Simulation summary

Calculations on TiSn4S9Se (Cm) with r2SCAN+D3(BJ) yield a lattice parameter a of 13.41 angstrom, a unit-cell edge length b of 3.627 angstrom, a c lattice constant of 14.01 angstrom, a mass density of 4.342 g/cm^3, a mean nearest-neighbour (NN) spacing of 2.532 angstrom and a conventional unit cell angle β of 92.44 °.
Calculations on CuO4Rh2 (Fd-3m) with r2SCAN meta-GGA (remark: doubtful: the cell's symmetry or starting geometry may have kept it from a lower structure) yield a lattice parameter a of 8.507 angstrom.
With r2SCAN meta-GGA, we obtain for Na substituting for Ca in CaHfPd6 (P4/mmm) (1/4 substitution) a lattice parameter a of 4.036 angstrom, a c lattice constant of 8.016 angstrom, an average nearest-neighbor distance at the 12-coordinate dopant site of 2.878 angstrom and a relative change in mean atomic volume of -0.808 %.
With r2SCAN meta-GGA, we obtain for Al substituting for Pt in PtS (P42/mmc) (1 in 16) a lattice parameter a of 3.485 angstrom, a c lattice constant of 6.152 angstrom, an average nearest-neighbor distance at the 4-coordinate dopant site of 2.413 angstrom and a relative change in mean atomic volume of 0.039 %.
Calculations on Ge substituting for Ga in perovskite GaO3Y (Pnma) (1/8 substitution) with r2SCAN meta-GGA yield a lattice parameter a of 5.568 angstrom, a unit-cell edge length b of 7.578 angstrom, a c lattice constant of 5.271 angstrom, an average nearest-neighbor distance at the 6-coordinate dopant site of 2.019 angstrom and a relative change in mean atomic volume of 1.291 %.
Calculations on Ga8Sn (I4/mmm) with r2SCAN meta-GGA yield a lattice parameter a of 8.681 angstrom, a c lattice constant of 4.562 angstrom, a mass density of 6.535 g/cm^3, a mean nearest-neighbour (NN) spacing of 2.815 angstrom and a minimum nearest-neighbour distance of 2.748 angstrom.
With r2SCAN+D3(BJ), we obtain for ZrSn2S2Se4 (P3m1) a lattice parameter a of 3.767 angstrom and a c lattice constant of 18.33 angstrom.
Calculations on N2O6Pd (P21/c) with r2SCAN+rVV10 (remark: doubtful) yield a lattice parameter a of 4.612 angstrom.
Calculations on N substituting for P (next to 3 Al and 1 In) in Al3As3InP (P3m1) (1/6 substitution) with r2SCAN meta-GGA yield a lattice parameter a of 4.008 angstrom, a c lattice constant of 26.47 angstrom, an average nearest-neighbor distance at the 4-coordinate dopant site of 2.107 angstrom and a relative change in mean atomic volume of -2.309 %.
Calculations on CuK6O8Si2 (P-1) with HSE06 hybrid DFT yield a lattice parameter a of 6.237 angstrom, a unit-cell edge length b of 6.712 angstrom and a c lattice constant of 7.543 angstrom.
Calculations on AuBaGeIn2 (Fmm2) with r2SCAN meta-GGA yield a lattice parameter a of 6.648 angstrom, a unit-cell edge length b of 6.653 angstrom, a c lattice constant of 11.74 angstrom, a mass density of 8.143 g/cm^3, a mean nearest-neighbour (NN) spacing of 2.859 angstrom and an average distance from Ge to the nearest atom of 2.573 angstrom.
With DFT (PBEsol), we obtain for Mg2CdZnS4 (P3m1) a lattice parameter a of 3.968 angstrom and a c lattice constant of 26.06 angstrom.